Crystal  Symmetry  Case  Functional  Remark  Highest zone-center phonon [cm-1]
tetragonal SrAuCuGe2  I-4m2  +2.25% biaxial strain parallel to (001), zero out-of-plane strain  HSE12  without LO-TO splitting  211
tetragonal Rb2CdF2Br2  I4/mmm  in the Rb2CdF2Cl2 lattice  B3LYP+SOC  without LO-TO splitting  276
rhombohedral SrCaBr2  R-3m  -3% uniaxial deformation along [1-100]  PET-OMat-S (machine-learned potential)  without LO-TO splitting  159
KBrCl2  R-3m  -  DFT-PBEsol  without LO-TO splitting  273